Calculated properties

At the DFT (r2SCAN) level, Zr on the Sn site in ζ′-Au₅Sn (1 out of 4) shows a cell parameter a of 5.109 Å, a unit-cell edge length c of 14.59 Å, a mean dopant-site bond length (CN = 12) of 2.919 Å and a relative change in volume per atom of -0.291 %.
At the DFT (r2SCAN) level, Y5ScRh3Pd3 (space group Imm2) shows a ρ_calc of 7.700 g/cc, a mean nearest-neighbour (NN) spacing of 2.908 Å, a cell parameter a of 4.836 Å, a b-axis lattice constant of 14.53 Å, a unit-cell edge length c of 6.856 Å and an average bond length from Sc to its 8 closest atoms of 2.898 Å.
At the DFT-PBEsol level, a neutral Ni vacancy defect (site 3 of 3) in CrRh₂Ni₅ (space group Pbam, #55) (32-atom host supercell) shows a density of states N(E) averaged over approximately E_F ± 0.4 eV of 1.498 states/eV per atom, a DOS spin polarization near E_F of -6.83 % and a maximum site-projected spin moment of 0.331 μ_B.
According to hybrid DFT (HSE06), Ga on the Si site (site 3 of 3) in Sr₂MnPt₃Si₄ (space group P-4m2, #115) (Ga doping level: 25%) has a density of states N(E) averaged over approximately E_F ± 0.4 eV of 0.376 states/eV per atom, a DOS spin polarization near E_F of -2.72 %, a total spin magnetic moment of the cell of 4.025 μ_B and a maximum site-projected spin moment of 4.244 μ_B.
According to hybrid DFT (HSE06), a Hf₂CrN₃(001) slab (space group Immm, #71) (d_slab = 13.8 Å) has a total magnetic moment per atom of 0.54 μB/atom.
At the hybrid DFT (HSE06) level, the (11-20) surface of LaYAsSb (space group R3m) (8.6 Å film) shows an ionisation energy of 3.89 eV.
At the hybrid DFT (HSE06) level, PdCu₄ (space group C2/m, #12) (remark: doubtful: it includes the strain energy of another functional's geometry) shows a ΔH_f of -0.11 eV/atom.
When Hf2Al (I4/mcm) is measured, the density is 10.283 g/cm³ (X-ray). According to DFT (r2SCAN), Hf₂Al (space group P6₃/mmc, #194) has a ρ_calc of 10.78 g/cc, a mean nearest-neighbour (NN) spacing of 2.835 Å, a cell parameter a of 4.819 Å, a unit-cell edge length c of 5.884 Å and an average bond length from Hf to its 11 closest atoms of 3.060 Å.